Formula & System & Method & Remark & ¹¹⁵In quadrupolar coupling constant C_Q [MHz] & η (EFG) \\
\hline
amorphous InGaZnO4 of low density (4.75 g/cm³) & In atom (bonded to 5 O; 3.54 Å from the defect) at interstitial H (charge -1; as H on metal; nearest metals Ga at 1.5 Å, In at 3.0 Å, Ga at 3.2 Å, Ga at 3.4 Å and Ga at 3.5 Å) & DFT (r2SCAN) & such values missed their lab check, which had only other elements; a learned potential made the glass; usually not the lowest form at this charge & 121 & 0.24 \\